compound  symmetry  system  theory  remark  substitutional energy [eV]
Ni$_{6}$Pt$_{2}$GeSi$_{3}$  Pm  As$_\text{Si}$ (site 1 of 3), 1 in 6  rev-vdW-DF2  doubtful: it includes the strain energy of another functional's geometry  1.37
InBNSb  R3m  C substituting for N, 1 in 7  DFT (PBE)  doubtful: it includes the strain energy of another functional's geometry  1.38